Simulation summary

formula	system	functional	remark	spin-up RA product [fΩ m²]	RA_↓ [fΩ m²]
Co-doped Σ7 (321)[-111] symmetric tilt grain boundary of fcc Cu	substituting for Cu, 1.05 solute atoms per nm²	PBEsol + Landauer transport	the same calculation in r2SCAN missed its lab check on pure metals' clean boundaries; the solute hardly binds there; the solute's site lies off the boundary plane; the functionals differ widely on the added resistance; what a magnetic solute adds depends strongly on the functional; may not be converged	0.339	0.724